First-principles data

With G0W0+BSE, we obtain for CaClI (C2/m) (+1.5% [001] uniaxial strain) (remark: doubtful: the step to a band edge, which was taken from another method's bands, may not hold here) an energy of the lowest bright exciton of 5.670 eV. Calculations on delafossite CuAlO2 (R-3m) with HSE06+BSE yield an energy of the lowest bright exciton of 3.582 eV and a refractive index at 589 nm with excitons of 2.471.